DFT results

1. Ta3Pt2 (I4/mmm), on the lattice of Ta3Au2: DFT-r2SCAN mean distance to the nearest neighbour 2.768 Å, mean distance from the Pt site to its 14 nearest neighbours 3.011 Å
2. Ba2La2ZnW2O12 (R-3): DFT-HSE06 lattice constant a 5.699 Å, lattice constant c 27.52 Å, density 7.579 g/cm³, mean distance to the nearest neighbour 2.059 Å